Calculated properties

crystal, space group, case, theory, remark, result
Ag2 In3 (10-10), #164, t_film = 4.1 Å, GGA-PBE, -, mean nearest-neighbour distance 2.920 Å; film thickness measured between the outermost atomic centers 2.772 Å; shortest interatomic distance d_min 2.910 Å
N1 Sc1, -, "(110)-oriented film, t ≈ 10 Å, outermost Sc atoms replaced with Ta", GGA-PBEsol, -, mean nearest-neighbour distance 2.137 Å; out-of-plane distance between the outermost atoms 7.748 Å; first-neighbor distance from a substitutional site to the film's host atoms 2.062 Å
In1 Sb1 Se1 Te2, #160, "two-dimensional crystal, 3L", PBE+D3(BJ), -, mean nearest-neighbour distance 2.911 Å; out-of-plane distance between the outermost atoms 26.04 Å; average layer-to-layer distance 9.559 Å
W2S3Se, C2/m, "sheet, 2 layers", PBE+D3(BJ), -, mean nearest-neighbour distance 2.429 Å; out-of-plane distance between the outermost atoms 9.500 Å; average layer-to-layer distance 6.289 Å
CuPt-ordered Ga2PAs (11-20), -, t_film = 4.0 Å, GGA-PBE, -, mean nearest-neighbour distance 2.349 Å; film thickness measured between the outermost atomic centers 2.619 Å; shortest interatomic distance d_min 2.310 Å
Cu1 O4 Sn3, #25, "two-dimensional crystal, 3L", PBE+D3(BJ), -, mean nearest-neighbour distance 2.073 Å; out-of-plane distance between the outermost atoms 11.84 Å; average layer-to-layer distance 4.712 Å
Mo1 N2 Ta1 (11-20), #194, t_film = 7.3 Å, GGA-PBE, -, mean nearest-neighbour distance 2.106 Å; film thickness measured between the outermost atomic centers 5.737 Å; shortest interatomic distance d_min 2.046 Å
Ge1 Rh2 Si1 (010), #26, t_film = 19.3 Å, GGA-PBEsol, -, mean nearest-neighbour distance 2.385 Å; film thickness measured between the outermost atomic centers 18.23 Å; shortest interatomic distance d_min 2.268 Å
As1 Li3 (11-20), #191, t_film = 9.0 Å, GGA-PBE, -, mean nearest-neighbour distance 2.459 Å; film thickness measured between the outermost atomic centers 6.761 Å; shortest interatomic distance d_min 2.400 Å
As2 Cr1 Mn1, -, "(010)-oriented film, ≈12-Å-thick layer with the outermost Cr substituted by Mo, indices in the ordered crystal's lattice basis", GGA-PBEsol, -, mean nearest-neighbour distance 2.367 Å; out-of-plane distance between the outermost atoms 11.35 Å; first-neighbor distance from a substitutional site to the film's host atoms 2.362 Å
Fe1 Mo2 (001), #69, t_film = 12.9 Å, GGA-PBE, -, mean nearest-neighbour distance 2.582 Å; film thickness measured between the outermost atomic centers 10.52 Å; shortest interatomic distance d_min 2.566 Å
N2 O1 Ti2 (110), #36, t_film = 20.8 Å, GGA-PBE, "doubtful: the cells may differ in a second way, such as a distortion that only some of them made, so their differences needn't come from the stated change", mean nearest-neighbour distance 1.878 Å; film thickness measured between the outermost atomic centers 16.92 Å; shortest interatomic distance d_min 1.796 Å
S1 Se4 Zn5 (100), #119, t_film = 7.9 Å, GGA-PBEsol, -, mean nearest-neighbour distance 2.361 Å; film thickness measured between the outermost atomic centers 6.489 Å; shortest interatomic distance d_min 2.272 Å
Mo1 S1 Se1, #164, "two-dimensional crystal, 4L", PBE+D3(BJ), -, mean nearest-neighbour distance 2.445 Å; out-of-plane distance between the outermost atoms 21.83 Å; average layer-to-layer distance 6.175 Å
Ru2 Y5 (001), #15, t_film = 10.7 Å, GGA-PBEsol, -, mean nearest-neighbour distance 2.697 Å; film thickness measured between the outermost atomic centers 9.415 Å; shortest interatomic distance d_min 2.526 Å
NaIn, Pm-3m, "(110) surface, 8.0 Å film", GGA-PBE, -, mean nearest-neighbour distance 3.223 Å; film thickness measured between the outermost atomic centers 5.862 Å; shortest interatomic distance d_min 3.142 Å
Ca1 Sb2 (100), #63, t_film = 4.6 Å, GGA-PBEsol, -, mean nearest-neighbour distance 2.959 Å; film thickness measured between the outermost atomic centers 6.178 Å; shortest interatomic distance d_min 2.881 Å
rutile GeO2 (100), -, t_film = 4.4 Å, r²SCAN, -, mean nearest-neighbour distance 1.816 Å; film thickness measured between the outermost atomic centers 4.100 Å; shortest interatomic distance d_min 1.813 Å
Ni1 Ru1 (11-20), #166, t_film = 6.6 Å, GGA-PBE, -, mean nearest-neighbour distance 2.486 Å; film thickness measured between the outermost atomic centers 4.990 Å; shortest interatomic distance d_min 2.457 Å
Mo1 Se4 W1, #6, "two-dimensional crystal, 1 layer thick", PBE+D3(BJ), -, mean nearest-neighbour distance 2.534 Å; out-of-plane distance between the outermost atoms 3.363 Å; lattice parameter a 3.286 Å; b 5.692 Å
TiCrBr6, -, sheet, GGA-PBEsol, -, mean nearest-neighbour distance 2.508 Å; out-of-plane distance between the outermost atoms 2.899 Å; lattice parameter a 6.435 Å; average distance between Br and its 2 nearest neighbours 2.520 Å
C3 Ge1 Pb4 (11-20), #156, t_film = 3.9 Å, GGA-PBE, -, mean nearest-neighbour distance 2.267 Å; film thickness measured between the outermost atomic centers 3.497 Å; shortest interatomic distance d_min 2.194 Å
nickeline (NiAs), -, "(11-20) surface, t_film = 11.0 Å", GGA-PBE, -, mean nearest-neighbour distance 2.381 Å; film thickness measured between the outermost atomic centers 9.250 Å; shortest interatomic distance d_min 2.308 Å
B2 N1 P1 (11-20), #160, t_film = 4.3 Å, GGA-PBEsol, -, mean nearest-neighbour distance 1.609 Å; film thickness measured between the outermost atomic centers 3.597 Å; shortest interatomic distance d_min 1.445 Å
Al4 Cu1 Pt1 (100), #97, t_film = 9.2 Å, GGA-PBE, -, mean nearest-neighbour distance 2.522 Å; film thickness measured between the outermost atomic centers 7.634 Å; shortest interatomic distance d_min 2.484 Å
Co1 Ge2 Ru1 V2 (100), #31, t_film = 9.4 Å, GGA-PBEsol, -, mean nearest-neighbour distance 2.326 Å; film thickness measured between the outermost atomic centers 9.358 Å; shortest interatomic distance d_min 2.199 Å
Al1 Ga2 P3 (010), #44, t_film = 17.5 Å, GGA-PBE, -, mean nearest-neighbour distance 2.368 Å; film thickness measured between the outermost atomic centers 15.95 Å; shortest interatomic distance d_min 2.341 Å
Co1 Mn1 Ni1 Pt1 (110), #25, t_film = 8.5 Å, GGA-PBEsol, -, mean nearest-neighbour distance 2.463 Å; film thickness measured between the outermost atomic centers 6.678 Å; shortest interatomic distance d_min 2.424 Å
Ag3 Au1 Cu2 In2, #25, -, GGA-PBEsol, doubtful, mean nearest-neighbour distance 2.761 Å; b 8.807 Å; lattice constant c 5.169 Å; average distance between Cu and its 10 nearest neighbours 2.848 Å
CuZnSe2, R3m, "(11-20) surface, 7.9 Å film", GGA-PBE, -, mean nearest-neighbour distance 2.362 Å; film thickness measured between the outermost atomic centers 6.585 Å; shortest interatomic distance d_min 2.330 Å
Si2 Ta1 Ti1 (010), #71, t_film = 6.8 Å, GGA-PBE, -, mean nearest-neighbour distance 2.586 Å; film thickness measured between the outermost atomic centers 4.432 Å; shortest interatomic distance d_min 2.554 Å
ZrO2, P42/nmc, "(100) surface, 9.0 Å film", GGA-PBE, -, mean nearest-neighbour distance 2.067 Å; film thickness measured between the outermost atomic centers 7.394 Å; shortest interatomic distance d_min 2.017 Å